crystal, space group, case, functional, remark, principal ¹⁷O hyperfine value (smallest in size) [MHz], principal ¹⁷O hyperfine value (middle in size) [MHz], principal ¹⁷O hyperfine value (largest in size) [MHz], core-polarization part of the isotropic ¹⁷O hyperfine coupling [MHz]
HfZrO4 (HZO), Pc, "nearest-neighbor Ta(Hf)–La(Zr) pair, polar orthorhombic phase, Hf and Zr in alternate (001) planes, charge -1, spin 1/2, about C1 symmetry, nucleus: O with 1 Hf at 2.07 Å, 2 Zr at 2.19 to 2.20 Å and 1 Ta at 2.30 Å, 2.3 Å from the atom with the most spin", HSE, -, 2.69, 4.16, -6.25, 1.34
B1 magnesium oxide, -, "point defect S(O), charge +3, spin 1/2, about C1 symmetry, nucleus: O with 6 Mg at 2.08 to 2.17 Å, 3.35 Å from the atom with the most spin", HSE, this charge is never the stable one, 1.33, 1.35, -6.99, 2.22